First-principles data

According to HSE06, interstitial sulfur (S_i) in zincblende magnesium sulfide has a transition level above valence band (+2/0) of 0.90 eV, a transition level below conduction band (+2/0) of 3.63 eV, a transition level above valence band (0/-2) of 3.89 eV and a transition level below conduction band (0/-2) of 0.64 eV.